NaLiMgSiTe4 (space group I-4, tetragonal) was studied in DFT-r2SCAN, where its bulk modulus equals 24 GPa.

Within r²SCAN+rVV10, LiCa2AsSe (space group P63/mmc, hexagonal) is found to have a bulk modulus of 51 GPa.

cerium tetraboride (CeB4) (space group P4/mbm, tetragonal) was studied in DFT-PBEsol, where its bulk modulus equals 191 GPa.

Within DFT-r2SCAN, the thallium lead uranium oxide Tl4PbU3O12 (space group Im-3m, cubic) is found to have a bulk modulus of 106 GPa.

Within DFT-r2SCAN, Li6OTe2 (space group Fm-3m, cubic) is found to have a bulk modulus of 28 GPa.

Within DFT-r2SCAN, the copper iridium oxide Cu6IrO8 (space group P-1, triclinic) is found to have a bulk modulus of 125 GPa.

Within DFT-r2SCAN, Ag4TeO5 (space group C2/c, monoclinic) is found to have a bulk modulus of 66 GPa.

Within DFT-r2SCAN, half-Heusler TiFeSb is found to have a bulk modulus of 102 GPa.

the sodium mercury telluride Na16Hg3Te8 (space group I4/mmm, tetragonal) was studied in r²SCAN+rVV10, where its bulk modulus equals 23 GPa.

the magnesium manganese iron oxide Mg11Mn6Fe6O32 (space group R32, rhombohedral) was studied in r²SCAN+U, where its bulk modulus equals 161 GPa.

LiRhAl2 (space group Cmcm) was studied in DFT-r2SCAN, where its bulk modulus equals 119 GPa.

RuAu2Al2 (space group I4/mmm) was studied in DFT-r2SCAN, where its bulk modulus equals 175 GPa.

Within DFT-r2SCAN, Mg3Ti4GeO12 (space group R-3) is found to have a bulk modulus of 59 GPa.

titanium dioxide (TiO2) (space group P21/m, monoclinic) was studied in DFT-r2SCAN, where its bulk modulus equals 63 GPa. Experiment gives TiO2 (rutile, P42/mnm) a bulk modulus of 211 GPa.

Within DFT-r2SCAN, the Ti-Mo-Re compound Ti3Mo3Re (space group Pnma, orthorhombic) is found to have a bulk modulus of 201 GPa.

Cu2PdO4 (space group C2/m) was studied in DFT-r2SCAN, where its bulk modulus equals 104 GPa.

Within DFT (LDA), ordered W0.5Mo0.5B (space group I41md, tetragonal) is found to have a bulk modulus of 360 GPa.

Within DFT-r2SCAN, LuPaO4 (space group Pmmn) is found to have a bulk modulus of 210 GPa.

Within r²SCAN+U, Na3Dy4Cu24PtO32 (space group Cm, monoclinic) is found to have a bulk modulus of 156 GPa.

Sc11V8C19 (space group R3m) was studied in DFT-r2SCAN, where its bulk modulus equals 173 GPa.

the strontium hafnium telluride Sr2Hf3Te2 (space group I4/mmm, tetragonal) was studied in DFT-r2SCAN, where its bulk modulus equals 47 GPa.

Within r²SCAN+rVV10, osmium ditelluride (OsTe2) (space group Pa-3, cubic) is found to have a bulk modulus of 145 GPa.

Ta5Ge3B (space group P63/mcm, hexagonal) was studied in DFT-r2SCAN, where its bulk modulus equals 218 GPa.

Within DFT-r2SCAN, the titanium nitride Ti22N29 (space group C2/m, monoclinic) is found to have a bulk modulus of 238 GPa.